crystal & case & method & remark & result \\
\hline
non-crystalline Ga-Zn oxide of metal composition Ga:Zn = 1:1 & O atom (bonded to 1 Ga and 2 Zn at 1.81 to 1.92 Å), quenched, defect-free, sample ID 2 & HSE06 on r²SCAN geometries & such values missed their lab check; a learned potential made the glass; the sign means little, as η is near 1 & ¹⁷O C_Q 4.60 MHz \\
SiH3Cl adsorbed on Si-terminated tetragonal MoSi2(112) & - & rev-vdW-DF2 & this method missed its lab check on binding energies & adsorption Gibbs free energy ΔG_ads(T, p) at T = 200 °C and p = 10 Pa, harmonic approximation 0.74 eV; adsorption Gibbs free energy ΔG_ads(T, p) at T = 300 °C and p = 10 Pa, harmonic approximation 0.95 eV; adsorption Gibbs free energy ΔG_ads(T, p) at T = 400 °C and p = 10 Pa, harmonic approximation 1.15 eV \\
a-SiO2 & reaction Si-O + H2 → Si-H + H-O of one molecule with one Si-O bond, once the molecule has reacted with one 1.62 Å bond between the attacked Si (bonded to 4 O) and the leaving O (bonded to 2 Si, bond angle 132°), selected for its low transition state & r²SCAN+rVV10 & a learned potential made the glass & interatomic distance from the attacked Si center to the leaving-group O 2.70 angstrom; distance from the molecule-derived attacking H to the attacked Si site 1.46 angstrom; interatomic distance between the reacting molecule's attacking H and the migrating H 3.34 angstrom; distance d(O–H) between the leaving and transferred atoms 0.97 angstrom \\
antipolar o-HfO2 (Pbca) doped with 3.12 cat.% La and with F on 1.56% of the anion sites & fully relaxed Hf31LaO63F supercell, one special quasi-random structure & PBEsol & not checked against measurements & relative energy with respect to the ferroelectric Pca2_1 phase -15.8 meV per formula unit \\
(110)-oriented silicon in which every top surface atom carries one H atom & etch step (*Si)(*SiH)2SiF + HCl(g) → (*SiH)2SiClF + *SiH (HCl breaking the Si-Si back bond), 1.25 nm² slab model & r²SCAN+rVV10 & - & new Si-Cl bond length in the product 2.07 angstrom; new Si-H bond length in the product 1.50 angstrom \\
Sn single atom on suspended monolayer h-BN with a single V_N defect & - & rev-vdW-DF2 on r²SCAN+rVV10 geometries & not checked against measurements & ΔE‡ for downward passage through the sheet, relative to the landing site on the upper face 5.27 eV; out-of-plane diffusion barrier across the sheet from the bottom side, from the landing site 5.27 eV \\
gas-phase reaction Al(C2H5)2Cp → AlH(C2H5)Cp + C2H4 & - & rev-vdW-DF2//PBE0-D3(BJ) & the same calculation in ωB97M-V missed its lab check & heat of reaction, ΔH, at 298 K 110.2 kJ mol⁻¹ \\
pristine Cu(111) & one impact of a neutral 50 eV Ar atom, incident perpendicular to a 0 K slab, targeted 0.1 Å from the uppermost Cu atom, undeflected path passing 0.10 Å from a top Cu atom and 1.36 Å from one 2.1 Å below the top & RPBE on r²SCAN geometries & not checked against measurements; a longer run might end differently; one trajectory, not a mean; too near zero to tell its sign & net energy change of the relaxed slab plus any departed species at rest, relative to the pristine slab and the free projectile -0.15 eV \\